Relaxed structures from a DFT study of interstitial Pt in InAl3As4 (P-43m)

They can include metastable forms and reference structures, such as a clean host or a free molecule. Learned potentials proposed many of the starting structures, and made any amorphous part.

A periodic cell (Al18As24In6Pt), relaxed in r2SCAN with forces of up to 0.27 eV/Å left:
49
Lattice="-5.7807 -5.7807 5.7807 -5.7807 5.7807 5.7807 -5.7807 0 -11.5614" pbc="T T T"
As -7.313 -1.529 -10.026
As -9.946 -1.543 -7.334
As -7.294 1.482 -7.272
Al -8.666 -2.92 -5.761
In -5.816 -0.044 -5.786
Al -8.669 2.887 -5.795
In -11.564 5.701 -5.764
In -11.542 0.153 -5.747
As -10.084 -4.305 -4.276
As -7.293 -1.536 -4.256
As -13.156 -1.542 -4.155
As -10.033 1.53 -4.233
Al -2.991 -0.044 -2.971
Al -11.577 -2.913 -2.874
Al -8.675 -0.033 -2.881
Al -11.587 2.882 -2.853
Al -5.831 2.873 -2.906
As -7.306 -4.307 -1.506
As -10.068 -1.526 -1.513
As -4.31 -1.528 -1.516
As -13.062 1.478 -1.476
As -7.305 1.478 -1.507
As -10.067 4.252 -1.488
Al -8.699 -2.919 -0.023
In -11.555 -0.032 0.008
In -5.816 -0.041 -0.012
Al -8.694 2.845 0.004
As -10.114 -4.28 1.473
As -13.091 -1.509 1.495
As -7.325 -1.543 1.473
As -10.057 1.459 1.524
As -4.332 1.48 1.492
As -7.318 4.254 1.484
Al -5.816 -2.924 2.842
Al -8.661 -0.055 2.919
Al -14.476 -0.02 2.894
Al -2.907 0.046 2.868
Al -11.575 2.842 2.893
Al -5.81 2.893 2.879
As -7.351 -4.462 4.257
As -10.11 -1.542 4.254
As -7.318 1.534 4.273
As -4.276 4.251 4.258
Pt -6.408 -2.295 5.173
Al -8.755 -2.938 5.761
In -11.589 -0.037 5.765
Al -8.701 2.9 5.786
As -10.091 1.487 7.256
Al -8.713 0.052 8.684

A periodic cell (Al18As24In6Pt, charge -2), relaxed in r2SCAN with forces of up to 0.15 eV/Å left:
49
Lattice="-5.7807 -5.7807 5.7807 -5.7807 5.7807 5.7807 -5.7807 0 -11.5614" pbc="T T T"
Al -8.264 0.422 -9.051
As -9.893 -1.388 -7.417
As -7.269 1.531 -7.066
In -11.463 -0.003 -5.866
Al -8.689 -2.828 -5.798
In -11.451 5.513 -5.845
In -5.757 -0.033 -5.708
Al -8.659 2.891 -5.669
Pt -12.576 -4.012 -4.744
As -9.941 -4.262 -4.278
As -13.032 -1.316 -4.279
As -13.034 4.109 -4.281
As -7.276 -1.512 -4.223
As -10.051 1.489 -4.246
Al -8.66 0.004 -2.868
Al -2.885 0.021 -2.863
Al -14.416 0.098 -2.889
Al -11.576 2.803 -2.86
Al -11.645 -2.928 -2.82
Al -5.778 -2.887 -2.848
As -15.718 -1.606 -1.598
As -10.054 -1.505 -1.495
As -4.256 -1.512 -1.47
As -7.287 1.513 -1.494
As -10.069 4.277 -1.508
As -7.276 -4.267 -1.447
As -13.061 1.512 -1.416
Al -8.683 -2.874 0.032
In -11.554 -0.024 0.029
In -5.827 -0.033 0.002
Al -8.688 2.899 -0.001
As -10.057 -4.269 1.541
As -7.306 -1.509 1.528
As -10.065 1.515 1.517
As -4.454 1.544 1.489
As -7.337 4.292 1.507
As -13.044 -1.485 1.578
Al -11.542 -2.873 2.93
Al -5.726 -2.829 2.936
Al -14.434 0.028 2.923
Al -8.675 0.011 2.891
Al -5.862 2.891 2.893
As -7.237 -4.267 4.192
As -10.034 -1.492 4.301
As -7.3 1.496 4.284
In -11.563 -0.022 5.807
Al -8.679 2.805 5.82
Al -8.703 -2.908 5.877
As -10.109 1.507 7.313

A periodic cell (Al18As24In6Pt, charge -2), relaxed in r2SCAN with forces of up to 0.25 eV/Å left:
49
Lattice="-5.7807 -5.7807 5.7807 -5.7807 5.7807 5.7807 -5.7807 0 -11.5614" pbc="T T T"
As -7.249 -1.266 -10.077
Al -8.609 0.173 -8.713
As -9.811 -1.697 -7.506
As -7.267 1.565 -7.22
In -11.25 -0.263 -6.083
In -5.749 -0.027 -5.817
Al -8.678 2.95 -5.781
Al -8.613 -2.874 -5.636
As -12.986 -1.571 -4.35
As -9.984 1.487 -4.328
As -10.045 -4.267 -4.245
As -7.233 -1.439 -4.2
Al -14.306 0.251 -3.023
Al -11.779 2.77 -3.027
Al -11.57 -2.903 -2.9
Al -2.916 -0.008 -2.883
Al -8.646 0.059 -2.872
Al -5.746 -2.852 -2.839
As -15.727 -1.422 -1.606
As -10.115 4.209 -1.583
As -7.301 -4.262 -1.513
As -10.051 -1.482 -1.516
As -7.264 1.532 -1.459
As -4.186 -1.556 -1.43
As -13.07 1.545 -1.296
Al -8.68 -2.875 -0.005
In -11.536 -0.011 0.046
In -5.74 -0.02 -0.016
Al -8.707 2.927 -0.009
As -10.067 -4.273 1.5
As -13.058 -1.492 1.54
As -7.333 -1.446 1.48
As -10.062 1.536 1.526
As -4.322 1.561 1.499
As -7.322 4.289 1.495
Al -5.894 -2.878 2.85
Al -11.557 -2.878 2.906
Al -14.468 -0.012 2.917
Al -8.664 0.054 2.894
Al -5.765 2.953 2.896
As -7.209 1.496 4.212
As -7.318 -4.265 4.262
As -10.036 -1.488 4.277
Al -8.654 -2.906 5.797
In -11.6 -0.012 5.76
Al -8.531 2.795 5.994
Pt -6.958 1.196 6.937
As -10.245 1.545 7.283
In -11.472 0.06 11.468

A periodic cell (Al18As24In6Pt, charge -1, atomic moments summing to 0.4 μB), relaxed in r2SCAN:
49
Lattice="-5.7807 -5.7807 5.7807 -5.7807 5.7807 5.7807 -5.7807 0 -11.5614" pbc="T T T"
Pt -6.78 0.971 -9.638
As -7.349 1.487 -7.152
Al -8.694 -2.901 -5.775
In -5.799 -0.039 -5.765
Al -8.686 2.906 -5.713
As -9.993 -4.304 -4.275
As -7.307 -1.533 -4.262
As -10.072 1.49 -4.271
As -13.042 -1.364 -4.236
Al -11.593 -2.81 -2.873
Al -8.682 -0.012 -2.897
Al -2.943 -0.022 -2.945
Al -11.591 2.847 -2.894
As -7.272 -4.325 -1.476
As -10.038 -1.518 -1.481
As -4.31 -1.517 -1.531
As -13.086 1.501 -1.473
As -7.317 1.511 -1.533
As -10.085 4.25 -1.51
In -5.853 -0.027 -0.053
Al -8.671 -2.932 0.009
In -11.576 -0.022 0.003
Al -8.705 2.858 0.001
As -10.094 -4.289 1.489
As -13.041 -1.514 1.548
As -7.326 -1.508 1.483
As -4.448 1.442 1.533
As -10.078 1.467 1.522
As -7.329 4.277 1.467
Al -5.824 -2.893 2.848
Al -11.509 -2.874 2.946
Al -8.738 -0.083 2.931
Al -14.444 -0.022 2.907
Al -3.022 -0.013 2.901
Al -11.594 2.853 2.891
Al -5.877 2.877 2.863
As -7.304 -4.318 4.156
As -4.22 4.184 4.19
As -4.325 -1.556 4.29
As -7.348 1.492 4.251
As -9.92 -1.674 4.402
In -11.502 -0.101 5.726
In -5.793 0.045 5.737
Al -8.718 2.864 5.758
Al -8.3 -3.297 6.189
As -10.115 1.505 7.263
As -7.317 4.168 7.27
Al -8.698 0.07 8.658
In -11.518 -0.081 11.326

A periodic cell (Al18As24In6Pt, charge -1, atomic moments summing to 0.5 μB), relaxed in r2SCAN:
49
Lattice="-5.7807 -5.7807 5.7807 -5.7807 5.7807 5.7807 -5.7807 0 -11.5614" pbc="T T T"
Al -8.592 -0.14 -8.594
As -7.282 1.458 -7.264
Al -8.68 -2.95 -5.805
In -5.732 -0.01 -5.766
Al -8.682 2.886 -5.8
As -10.092 -4.297 -4.303
As -7.281 -1.561 -4.344
As -10.087 1.459 -4.341
As -13.015 4.223 -4.286
Al -8.789 -0.159 -3.023
Al -11.637 -2.928 -2.936
Al -11.513 2.856 -2.888
Al -2.987 0.136 -2.814
Al -5.838 2.918 -2.753
As -7.438 1.352 -1.662
As -7.298 -4.26 -1.528
As -10.132 -1.574 -1.536
As -4.294 -1.496 -1.506
As -13.048 1.479 -1.52
As -10.014 4.268 -1.509
Pt -5.789 2.887 -0.066
Al -8.695 -2.889 -0.008
In -11.546 -0.018 0.011
In -5.793 0.041 -0.033
Al -8.503 2.917 -0.047
As -10.025 1.576 1.414
As -10.123 -4.198 1.537
As -13.083 -1.506 1.515
As -7.283 -1.489 1.461
As -4.168 1.373 1.604
As -7.388 4.438 1.59
Al -5.758 2.928 2.717
Al -8.593 0.14 2.769
Al -5.817 -2.897 2.869
Al -14.473 0.012 2.868
Al -11.55 2.887 2.865
As -9.958 -1.35 4.142
As -7.244 1.586 4.204
As -7.333 -4.21 4.324
As -4.3 -1.563 4.291
In -5.845 -0.008 5.712
In -5.806 5.767 5.727
Al -8.842 -2.86 5.778
In -11.564 0.008 5.753
Al -8.666 2.895 5.754
As -7.343 -1.506 7.244
As -10.061 1.519 7.267
Al -8.669 0.011 8.651
As -10.058 -1.506 10.006

A periodic cell (Al18As24In6Pt, charge -1, atomic moments summing to 0.5 μB), relaxed in r2SCAN with forces of up to 0.14 eV/Å left:
49
Lattice="-5.7807 -5.7807 5.7807 -5.7807 5.7807 5.7807 -5.7807 0 -11.5614" pbc="T T T"
As -7.359 1.559 -7.257
In -5.834 -0.042 -5.867
Al -8.701 -2.923 -5.84
Al -8.861 2.882 -5.784
Pt -11.648 2.891 -5.583
As -10.098 -4.297 -4.325
As -7.25 -1.602 -4.327
As -9.948 1.326 -4.187
Al -11.594 2.886 -3.058
Al -2.93 -0.022 -2.956
Al -5.86 2.836 -2.969
Al -11.622 -2.922 -2.942
Al -8.585 -0.185 -2.838
As -7.29 -4.33 -1.57
As -4.233 -1.564 -1.552
As -13.078 1.525 -1.596
As -10.097 4.237 -1.589
As -10.097 -1.593 -1.522
As -7.28 1.428 -1.519
Al -8.695 -2.984 -0.063
In -11.645 -0.044 -0.097
Al -8.706 2.851 -0.074
In -5.733 -0.059 -0.034
In -0.068 -0.034 -0.023
As -10.114 -4.326 1.442
As -7.29 -1.595 1.393
As -13.144 -1.531 1.442
As -10.095 1.424 1.395
As -7.333 4.261 1.437
As -4.345 1.562 1.459
As -1.694 -1.345 1.612
Al -8.758 -0.153 2.721
Al -5.774 -2.926 2.821
Al -14.486 -0.023 2.839
Al -11.523 2.82 2.846
Al -5.861 2.888 2.893
Al -3.042 0.15 2.965
As -7.395 1.356 4.08
As -7.307 -4.3 4.203
As -10.121 -1.576 4.191
As -4.328 -1.518 4.254
Al -8.694 -2.91 5.708
In -11.561 -0.038 5.731
In -5.814 0.027 5.747
Al -8.505 2.883 5.724
As -7.317 -1.52 7.218
As -10.036 1.524 7.162
Al -8.662 0.059 8.553
As -10.055 -1.445 9.916

A periodic cell (Al18As24In6Pt, charge +1, atomic moments summing to 0.6 μB), relaxed in r2SCAN with forces of up to 0.16 eV/Å left:
49
Lattice="-5.7807 -5.7807 5.7807 -5.7807 5.7807 5.7807 -5.7807 0 -11.5614" pbc="T T T"
As -7.27 -1.489 -10.057
Al -8.661 -0.013 -8.678
As -10.057 4.278 -7.256
As -7.314 1.482 -7.246
In -11.549 -5.774 -5.762
Al -8.67 -2.874 -5.768
In -11.449 0.064 -5.843
Al -8.663 2.915 -5.758
In -5.782 0 -5.75
As -10.05 -4.27 -4.272
As -7.299 -1.489 -4.261
As -10.029 1.54 -4.256
As -12.812 -1.468 -4.226
Al -5.791 -2.866 -2.888
Al -8.683 0.006 -2.88
Al -2.92 0.025 -2.883
Al -11.56 2.908 -2.89
Al -5.892 2.866 -2.893
Al -11.517 -2.989 -2.78
Al -14.497 0.051 -2.792
As -7.318 -4.228 -1.507
As -10.062 -1.493 -1.483
As -4.28 -1.491 -1.514
As -13.046 1.53 -1.481
As -7.321 1.498 -1.462
As -10.065 4.297 -1.496
Al -8.693 -2.864 0.029
In -11.556 0.012 0.014
In -5.768 0 -0.001
Al -8.701 2.913 0.012
As -10.082 -4.24 1.533
As -13.081 -1.466 1.508
As -7.299 -1.47 1.493
As -10.079 1.537 1.507
As -4.284 1.488 1.529
As -7.319 4.285 1.527
Al -5.87 -2.856 2.914
Al -14.464 0.013 2.903
Al -8.661 0.056 2.854
Al -5.761 2.924 2.88
As -10.064 -1.497 4.165
As -4.256 -1.536 4.236
As -7.29 -4.286 4.296
As -7.266 1.53 4.264
Al -8.74 -2.962 5.752
In -11.692 0.003 5.761
Al -8.641 2.94 5.755
Pt -9.05 -0.595 6.373
As -10.049 1.62 7.3

A periodic cell (Al18As24In6Pt), relaxed in r2SCAN:
49
Lattice="-5.7807 -5.7807 5.7807 -5.7807 5.7807 5.7807 -5.7807 0 -11.5614" pbc="T T T"
As -7.292 -1.504 -10.04
Al -8.652 0.025 -8.672
As -10.042 -1.472 -7.293
As -7.281 1.525 -7.278
In -5.657 0.066 -5.885
Al -8.667 -2.865 -5.823
In -11.533 0.013 -5.761
Al -8.646 2.883 -5.752
As -10.249 -4.316 -4.313
As -7.2 -1.286 -4.301
As -10.051 1.531 -4.258
Pt -7.996 -3.542 -3.554
Al -11.583 -2.853 -2.877
Al -14.424 0.025 -2.886
Al -2.873 0.03 -2.891
Al -8.662 0.051 -2.86
Al -11.559 2.901 -2.892
Al -5.776 2.882 -2.882
As -15.773 -1.534 -1.525
As -10.037 -1.49 -1.493
As -4.229 -1.475 -1.481
As -13.045 1.516 -1.516
As -7.269 1.531 -1.468
As -10.008 4.243 -1.513
As -7.208 -4.307 -1.294
Al -8.647 -2.848 0.049
In -11.553 0.039 0.035
In -5.766 0.005 0.007
Al -8.63 2.905 0.042
As -10.036 -4.247 1.52
As -13.037 -1.521 1.508
As -7.259 -1.47 1.543
As -10.007 1.522 1.531
As -4.26 1.508 1.502
As -7.254 4.284 1.547
Al -5.768 -2.875 2.906
Al -14.43 -0.038 2.897
Al -8.628 0.036 2.919
Al -11.491 2.925 2.915
Al -5.752 2.879 2.905
As -7.271 -4.265 4.273
As -9.993 -1.541 4.25
As -7.255 1.529 4.315
In -5.813 5.675 5.688
Al -8.636 -2.899 5.796
In -11.436 -0.105 5.831
Al -8.666 2.891 5.809
As -7.281 -1.474 7.282
As -10.048 1.516 7.317

A periodic cell (Al18As24In6Pt, charge +2), relaxed in HSE06 with forces of up to 0.12 eV/Å left:
49
Lattice="-5.7807 -5.7807 5.7807 -5.7807 5.7807 5.7807 -5.7807 0 -11.5614" pbc="T T T"
As -7.305 -1.508 -10.003
As -7.368 1.472 -7.211
Al -8.51 -2.779 -5.927
In -11.57 0.009 -5.758
In -5.719 0.017 -5.838
Al -8.7 2.884 -5.718
As -10.623 -4.257 -4.278
As -10.061 1.49 -4.257
As -7.232 -1.46 -4.142
Pt -8.559 -3.611 -3.602
Al -2.859 0.022 -2.887
Al -5.768 2.85 -2.867
Al -11.532 2.888 -2.913
Al -8.7 0.046 -2.818
Al -11.779 -2.738 -2.73
As -7.226 -4.132 -1.455
As -15.773 -1.53 -1.541
As -10.09 -1.474 -1.459
As -13.024 1.503 -1.547
As -7.28 1.515 -1.471
As -10.034 4.249 -1.499
As -4.191 -1.44 -1.447
In -5.784 -0.003 0.012
Al -8.641 2.889 0.035
Al -8.714 -2.841 0.063
In -11.573 0.055 0.057
As -10.057 -4.304 1.531
As -13.008 -1.559 1.503
As -7.297 -1.474 1.524
As -10.026 1.524 1.529
As -4.287 1.512 1.501
As -7.278 4.295 1.514
Al -5.795 -2.858 2.882
Al -8.642 0.036 2.91
Al -2.929 0.023 2.886
Al -5.769 2.887 2.885
Al -11.393 2.95 2.949
Al -14.262 -0.143 3.001
As -10.022 -1.521 4.232
As -7.3 -4.22 4.265
As -4.295 -1.488 4.287
As -7.262 1.525 4.295
In -5.919 5.595 5.59
Al -8.696 -2.881 5.801
In -11.493 -0.085 5.784
Al -8.643 2.896 5.793
As -7.365 -1.439 7.288
As -10.101 1.565 7.253
Al -8.724 0.079 8.646

A periodic cell (Al18As24In6Pt, charge +1, net moment 1 μB), relaxed in HSE06 with forces of up to 0.10 eV/Å left:
49
Lattice="-5.7807 -5.7807 5.7807 -5.7807 5.7807 5.7807 -5.7807 0 -11.5614" pbc="T T T"
As -7.35 1.507 -7.247
Al -8.572 -2.8 -5.882
In -5.704 0.059 -5.862
In -11.576 0.008 -5.754
Al -8.694 2.884 -5.734
As -10.461 -4.279 -4.315
As -10.071 1.507 -4.259
As -7.216 -1.369 -4.222
Pt -8.356 -3.586 -3.569
Al -5.725 -2.853 -2.856
Al -2.892 0.022 -2.881
Al -11.562 2.897 -2.912
Al -5.784 2.861 -2.87
Al -11.701 -2.798 -2.811
Al -8.692 0.052 -2.841
As -15.792 -1.536 -1.539
As -10.072 -1.487 -1.485
As -4.247 -1.471 -1.476
As -13.04 1.512 -1.531
As -7.291 1.522 -1.464
As -10.044 4.253 -1.507
As -7.206 -4.209 -1.36
In -11.569 0.036 0.037
In -5.785 -0.001 0.01
Al -8.661 2.896 0.039
Al -8.691 -2.838 0.061
As -10.056 -4.272 1.525
As -13.028 -1.546 1.504
As -7.296 -1.464 1.538
As -1.542 -1.508 1.536
As -10.053 1.528 1.532
As -4.29 1.513 1.507
As -7.295 4.288 1.532
Al -5.805 -2.867 2.9
Al -8.661 0.042 2.914
Al -2.922 0.021 2.892
Al -5.787 2.881 2.894
Al -14.322 -0.106 2.976
As -10.025 -1.527 4.243
As -7.308 -4.246 4.272
As -4.301 -1.482 4.287
As -7.283 1.525 4.308
In -5.89 5.624 5.631
Al -8.684 -2.886 5.802
In -11.481 -0.1 5.818
Al -8.685 2.895 5.799
As -7.35 -1.452 7.295
As -10.098 1.54 7.288
Al -8.705 0.061 8.665

A periodic cell (Al18As24In6Pt), relaxed in HSE06:
49
Lattice="-5.7807 -5.7807 5.7807 -5.7807 5.7807 5.7807 -5.7807 0 -11.5614" pbc="T T T"
Al -8.691 -0.062 -8.643
As -7.337 1.512 -7.287
As -10.064 -1.546 -7.247
As -10.162 4.288 -7.077
In -5.832 -0.008 -5.789
Al -8.686 -2.918 -5.732
Al -8.69 2.878 -5.72
As -12.884 -1.475 -4.313
As -7.296 -1.526 -4.252
As -13.077 4.247 -4.252
As -10.051 -4.301 -4.223
As -10.068 1.474 -4.245
Al -11.538 -2.902 -2.852
Al -14.453 0.037 -2.856
Al -8.705 -0.043 -2.877
Al -2.942 -0.025 -2.896
Al -11.573 2.864 -2.878
Al -5.8 2.877 -2.895
As -7.282 -4.316 -1.466
As -10.048 -1.535 -1.453
As -4.308 -1.528 -1.504
As -13.073 1.499 -1.467
As -7.353 1.521 -1.531
As -10.093 4.267 -1.497
In -5.91 -0.05 -0.095
Al -8.678 -2.939 0.031
In -11.577 -0.03 0.01
Al -8.724 2.887 0.007
In -0.113 0.101 0.079
As -10.098 -4.305 1.508
As -13.072 -1.515 1.528
As -7.313 -1.525 1.518
As -4.362 1.3 1.489
As -10.086 1.486 1.502
As -7.347 4.261 1.506
Al -5.794 -2.886 2.902
Al -14.451 -0.03 2.926
Al -8.715 -0.023 2.878
Al -11.584 2.85 2.905
Al -5.87 2.876 2.914
As -7.33 -4.28 4.246
As -10.089 -1.521 4.257
As -7.369 1.503 4.273
Al -8.692 -2.908 5.741
In -5.753 0.09 5.687
In -11.547 -0.048 5.831
Al -8.711 2.898 5.808
As -10.077 1.519 7.308
Pt -9.357 -2.221 8.011

A periodic cell (Al18As24In6Pt, charge -1, net moment 1 μB), relaxed in HSE06:
49
Lattice="-5.7807 -5.7807 5.7807 -5.7807 5.7807 5.7807 -5.7807 0 -11.5614" pbc="T T T"
Al -8.635 0.052 -8.621
As -10.051 4.273 -7.259
As -7.184 1.41 -7.163
Al -8.769 -2.86 -5.826
Al -8.651 2.855 -5.805
In -5.584 -0.202 -5.566
As -10.123 -4.238 -4.309
As -7.458 -1.495 -4.29
As -10.11 1.537 -4.313
Al -11.628 -2.921 -2.862
Al -5.916 -2.849 -2.906
Al -8.752 0.046 -2.919
Al -2.927 0.106 -2.906
Al -11.619 2.913 -2.947
As -10.109 -1.478 -1.557
As -7.306 1.528 -1.557
As -10.079 4.283 -1.648
As -7.371 -4.25 -1.508
As -13.115 1.549 -1.522
As -4.342 -1.477 -1.367
In -11.644 -0.019 -0.055
Al -8.706 2.923 -0.097
Al -8.711 -2.79 -0.022
In -0.029 -0.003 -0.013
In -5.835 0.096 0.036
As -10.072 -4.111 1.509
As -13.131 -1.478 1.492
As -7.285 -1.484 1.502
As -1.551 -1.474 1.499
As -10.104 1.37 1.491
As -4.263 1.515 1.549
As -7.165 4.31 1.492
Pt -9.68 3.883 1.906
Al -14.508 0.048 2.829
Al -5.802 -2.879 2.875
Al -11.596 -2.795 2.888
Al -8.696 -0.033 2.895
Al -5.768 2.901 2.912
As -4.324 -1.461 4.231
As -7.299 -4.239 4.293
As -10.069 -1.491 4.318
As -7.335 1.528 4.258
In -11.57 0.085 5.733
Al -8.692 -2.877 5.816
In -5.829 0.016 5.762
Al -8.697 2.9 5.802
As -7.305 -1.488 7.302
As -10.066 1.513 7.301
Al -8.701 0.007 8.683

A periodic cell (Al18As24In6Pt, charge -2), relaxed in HSE06 with forces of up to 0.12 eV/Å left:
49
Lattice="-5.7807 -5.7807 5.7807 -5.7807 5.7807 5.7807 -5.7807 0 -11.5614" pbc="T T T"
Al -8.607 0.073 -8.601
As -10.044 4.275 -7.246
As -7.134 1.369 -7.116
Al -8.794 -2.862 -5.837
Al -8.63 2.839 -5.823
In -5.453 -0.335 -5.44
As -10.146 -4.233 -4.319
As -7.527 -1.479 -4.313
As -10.113 1.544 -4.33
Al -5.919 -2.805 -2.954
Al -11.625 2.911 -2.966
Al -11.653 -2.937 -2.85
Al -14.473 0.008 -2.864
Al -8.764 0.061 -2.921
Al -2.985 0.108 -2.948
As -10.086 4.298 -1.721
As -10.119 -1.476 -1.58
As -7.362 -4.229 -1.522
As -13.099 1.545 -1.507
As -7.318 1.545 -1.547
As -4.338 -1.491 -1.343
Al -8.744 2.97 -0.102
Al -8.709 -2.758 -0.035
In -11.625 -0.044 -0.035
In -0.048 0.001 -0.022
In -5.826 0.098 0.03
As -10.09 -4.034 1.492
As -13.15 -1.477 1.492
As -7.265 -1.488 1.498
As -1.56 -1.473 1.5
As -10.09 1.338 1.508
As -7.141 4.302 1.514
As -4.25 1.504 1.558
Pt -9.676 3.879 1.904
Al -14.509 0.069 2.812
Al -5.802 -2.89 2.877
Al -11.604 -2.764 2.897
Al -8.7 -0.069 2.892
Al -5.747 2.898 2.914
As -4.325 -1.454 4.214
As -7.343 1.527 4.249
As -7.323 -4.249 4.272
As -10.067 -1.492 4.347
In -5.828 0.02 5.75
In -11.584 0.086 5.742
Al -8.684 -2.885 5.825
Al -8.702 2.894 5.815
As -7.3 -1.482 7.301
As -10.063 1.501 7.313

A periodic cell (Al18As24In6Pt, charge +4), relaxed in HSE06 with forces of up to 0.14 eV/Å left:
49
Lattice="-5.7807 -5.7807 5.7807 -5.7807 5.7807 5.7807 -5.7807 0 -11.5614" pbc="T T T"
As -7.273 -1.486 -10
As -7.313 1.512 -7.24
Al -8.84 -2.769 -5.905
In -5.764 0.019 -5.779
Al -8.729 2.918 -5.795
As -7.316 -1.591 -4.255
As -13.059 -1.492 -4.259
As -10.074 1.515 -4.268
As -10.016 -4.259 -4.247
Al -8.699 0.023 -2.886
Al -2.856 0.043 -2.879
Al -11.567 2.882 -2.874
Al -11.603 -2.873 -2.849
Al -5.623 -2.77 -2.766
As -9.995 -1.56 -1.566
As -7.256 -4.244 -1.55
As -7.288 1.522 -1.533
As -4.193 -1.404 -1.419
As -13.159 1.534 -1.434
As -10.129 4.217 -1.434
In -11.457 -0.099 -0.122
Al -8.692 -2.877 0.022
In -5.788 0.04 0.018
Al -8.666 2.888 -0.019
As -10.067 -4.271 1.52
As -7.306 -1.483 1.478
As -13.095 -1.411 1.531
Pt -13.099 1.516 1.524
As -10.117 1.531 1.538
As -4.278 1.527 1.512
As -7.328 4.284 1.494
Al -11.522 -2.861 2.928
Al -5.823 -2.877 2.87
Al -8.694 -0.052 2.918
Al -2.905 0.032 2.893
Al -5.816 2.875 2.861
Al -14.554 -0.107 3.02
As -4.387 -1.403 4.213
As -7.345 1.531 4.241
As -7.248 -4.252 4.312
As -10.022 -1.538 4.3
As -4.31 4.237 4.253
In -5.786 5.705 5.738
Al -8.651 -2.907 5.814
In -11.483 -0.078 5.815
In -5.847 0.056 5.784
Al -8.638 2.903 5.808
As -10.056 1.54 7.301
Al -8.732 -0.062 8.675

A periodic cell (Al18As24In6Pt, charge +3, net moment 1 μB), relaxed in HSE06 with forces of up to 0.11 eV/Å left:
49
Lattice="-5.7807 -5.7807 5.7807 -5.7807 5.7807 5.7807 -5.7807 0 -11.5614" pbc="T T T"
As -7.3 -1.517 -9.982
As -7.337 1.504 -7.226
Al -8.886 -2.776 -5.836
In -5.771 0.011 -5.786
Al -8.737 2.916 -5.772
As -7.308 -1.567 -4.261
As -10.14 -4.267 -4.248
As -13.096 -1.473 -4.239
As -10.083 1.519 -4.236
Al -8.692 0.017 -2.873
Al -2.861 0.038 -2.896
Al -11.655 -2.875 -2.844
Al -11.58 2.881 -2.824
As -7.251 -4.251 -1.593
As -10.027 -1.559 -1.57
As -4.201 -1.437 -1.457
As -7.259 1.516 -1.549
As -13.161 1.535 -1.355
As -10.098 4.226 -1.436
In -11.405 -0.072 -0.05
Al -8.679 -2.88 -0.02
In -5.773 0.024 -0.001
Al -8.603 2.902 -0.028
As -10.056 -4.266 1.493
As -7.284 -1.508 1.459
As -13.097 -1.42 1.521
Pt -13.13 1.534 1.499
As -9.981 1.522 1.506
As -4.283 1.52 1.508
As -7.286 4.311 1.482
Al -11.517 -2.855 2.896
Al -5.822 -2.891 2.875
Al -8.63 -0.041 2.902
Al -2.918 0.027 2.9
Al -5.806 2.884 2.867
Al -11.38 2.956 2.935
Al -14.584 -0.071 2.965
As -4.394 -1.415 4.231
As -7.278 -4.256 4.302
As -10.006 -1.523 4.268
As -7.314 1.529 4.264
As -4.328 4.247 4.285
Al -8.664 -2.895 5.812
In -11.468 -0.051 5.779
In -5.842 0.05 5.813
Al -8.65 2.895 5.807
In -5.836 5.713 5.766
As -10.051 1.531 7.31
Al -8.74 -0.039 8.726

A periodic cell (Al18As24In6Pt, charge +2), relaxed in DD-RSH-CAM:
49
Lattice="-5.7807 -5.7807 5.7807 -5.7807 5.7807 5.7807 -5.7807 0 -11.5614" pbc="T T T"
As -7.306 -1.51 -10
As -7.37 1.473 -7.211
Al -8.517 -2.779 -5.923
In -11.57 0.008 -5.757
In -5.722 0.017 -5.836
Al -8.701 2.884 -5.717
As -10.617 -4.261 -4.281
As -10.06 1.49 -4.256
As -7.231 -1.463 -4.145
Pt -8.552 -3.614 -3.605
Al -2.857 0.022 -2.887
Al -11.533 2.887 -2.911
Al -5.769 2.851 -2.868
Al -8.698 0.043 -2.82
Al -11.776 -2.744 -2.734
As -7.226 -4.134 -1.457
As -15.771 -1.531 -1.542
As -10.089 -1.478 -1.462
As -13.027 1.504 -1.543
As -7.281 1.515 -1.472
As -10.037 4.249 -1.498
As -4.187 -1.438 -1.446
In -5.785 -0.002 0.012
Al -8.642 2.889 0.034
Al -8.713 -2.843 0.061
In -11.57 0.054 0.055
As -10.055 -4.302 1.532
As -13.01 -1.555 1.503
As -7.299 -1.474 1.525
As -10.026 1.524 1.529
As -4.286 1.512 1.501
As -7.278 4.294 1.514
Al -5.795 -2.857 2.882
Al -8.643 0.036 2.91
Al -2.929 0.023 2.886
Al -5.768 2.888 2.885
Al -14.269 -0.141 3.002
Al -11.39 2.953 2.951
As -10.021 -1.521 4.231
As -7.301 -4.218 4.265
As -4.297 -1.488 4.286
As -7.262 1.525 4.294
In -5.918 5.595 5.591
Al -8.697 -2.88 5.801
In -11.495 -0.082 5.782
Al -8.641 2.896 5.793
As -7.367 -1.439 7.29
As -10.1 1.567 7.254
Al -8.725 0.08 8.647

A periodic cell (Al18As24In6Pt, charge +1, net moment 1 μB), relaxed in DD-RSH-CAM:
49
Lattice="-5.7807 -5.7807 5.7807 -5.7807 5.7807 5.7807 -5.7807 0 -11.5614" pbc="T T T"
As -7.351 1.508 -7.248
Al -8.579 -2.8 -5.88
In -5.705 0.061 -5.86
In -11.576 0.008 -5.753
Al -8.695 2.885 -5.733
As -10.454 -4.282 -4.317
As -10.071 1.507 -4.258
As -7.215 -1.373 -4.227
Pt -8.35 -3.59 -3.572
Al -5.722 -2.849 -2.852
Al -2.891 0.024 -2.882
Al -11.563 2.896 -2.911
Al -5.785 2.863 -2.87
Al -11.699 -2.802 -2.815
Al -8.689 0.049 -2.843
As -15.79 -1.537 -1.539
As -10.069 -1.491 -1.489
As -4.242 -1.469 -1.475
As -13.042 1.513 -1.527
As -7.293 1.523 -1.465
As -10.046 4.252 -1.506
As -7.206 -4.213 -1.364
In -11.566 0.034 0.034
In -5.786 -0.001 0.009
Al -8.663 2.896 0.039
Al -8.689 -2.84 0.059
As -10.055 -4.27 1.525
As -13.03 -1.542 1.505
As -7.298 -1.464 1.539
As -1.543 -1.509 1.538
As -10.055 1.529 1.533
As -4.29 1.514 1.507
As -7.296 4.287 1.533
Al -5.806 -2.867 2.9
Al -8.662 0.043 2.914
Al -2.922 0.022 2.892
Al -5.787 2.881 2.895
Al -14.329 -0.105 2.976
As -10.025 -1.528 4.242
As -7.309 -4.244 4.273
As -4.302 -1.482 4.285
As -7.283 1.525 4.308
In -5.889 5.625 5.632
Al -8.685 -2.885 5.802
In -11.482 -0.099 5.818
Al -8.683 2.894 5.799
As -7.351 -1.452 7.297
As -10.097 1.541 7.29
Al -8.705 0.061 8.667
